First-principles data

amorphous GaZnO_x (Ga/Zn = 1/2), O atom (bonded to 1 Ga and 2 Zn at 1.82 to 1.92 Å), defect-free, melt-quenched sample 7; r2SCAN with semicore states (remark: such values missed their lab check; a learned potential made the glass); quadrupole coupling C_Q of ¹⁷O 5.69 MHz
amorphous InGaO_x (In/Ga = 2/1), O atom (bonded to 2 In and 1 Ga; 3.98 Å from the defect) at interstitial H (charge -1; as H on metal; nearest metals In at 1.8 Å, In at 2.0 Å, In at 3.0 Å, In at 3.4 Å and Ga at 3.5 Å); LAK on r2SCAN geometries (remark: such values missed their lab check; a learned potential made the glass; usually not the lowest form at this charge; includes a lasting rearrangement of the glass); quadrupole coupling C_Q of ¹⁷O 5.39 MHz
amorphous GaZnO_x (Ga/Zn = 5/1), O atom (bonded to 3 Ga; 2.66 Å from the defect) at an O vacancy (charge 0; the missing O was bonded to 3 Ga; nearest metals Ga at 1.3 Å, Ga at 1.4 Å, Ga at 3.0 Å, Ga at 3.2 Å and Ga at 3.5 Å); DFT-r2SCAN (remark: such values missed their lab check; a learned potential made the glass; includes a lasting rearrangement of the glass); quadrupole coupling C_Q of ¹⁷O 6.57 MHz; field-gradient asymmetry η 0.50
low-density a-InGaZnO₄ (ρ = 4.75 g/cm³), O atom (bonded to 3 In; 2.38 Å from the defect) at an O vacancy holding one H (charge -1; as H on metal; the missing O was bonded to 3 In; nearest metals In at 1.7 Å, In at 1.7 Å, In at 2.2 Å, Zn at 3.1 Å and Zn at 3.3 Å); HSE06 on r2SCAN geometries (remark: such values missed their lab check; a learned potential made the glass; it may ionize in a larger cell; metals trap two of the electrons, and in HSE06 such forms are almost never as stable as charge +1); quadrupole coupling C_Q of ¹⁷O 3.84 MHz
amorphous InZnO_x (In/Zn = 2/1), O atom (bonded to 4 In at 2.04 to 2.35 Å), defect-free, melt-quenched sample 8; r2SCAN with semicore states (remark: such values missed their lab check; a learned potential made the glass); quadrupole coupling C_Q of ¹⁷O -1.84 MHz
Ga₂O₃ in the amorphous state, O atom (bonded to 3 Ga; 2.81 Å from the defect) at an O vacancy holding one H (charge -1; as H on metal; the missing O was bonded to 3 Ga; nearest metals Ga at 1.9 Å, Ga at 1.9 Å, Ga at 2.0 Å, Ga at 2.6 Å and Ga at 3.2 Å); HSE06 on r2SCAN geometries (remark: such values missed their lab check; a learned potential made the glass; metals trap two of the electrons); quadrupole coupling C_Q of ¹⁷O 5.29 MHz
amorphous InGaO_x (In/Ga = 1/5), O atom (bonded to 1 In and 3 Ga at 1.89 to 2.46 Å), defect-free, melt-quenched sample 4; LAK on r2SCAN geometries (remark: such values missed their lab check; a learned potential made the glass); quadrupole coupling C_Q of ¹⁷O -2.03 MHz
amorphous In-Ga-Zn oxide (In:Ga:Zn = 1:2:1), O atom (bonded to 2 In and 2 Ga; 3.71 Å from the defect) at interstitial H (charge -1; as H on metal; nearest metals Zn at 1.6 Å, Zn at 1.8 Å, Zn at 2.9 Å, In at 3.3 Å and Ga at 3.5 Å); DFT-r2SCAN (remark: such values missed their lab check; a learned potential made the glass; usually not the lowest form at this charge; includes a lasting rearrangement of the glass); quadrupole coupling C_Q of ¹⁷O 2.90 MHz; field-gradient asymmetry η 0.44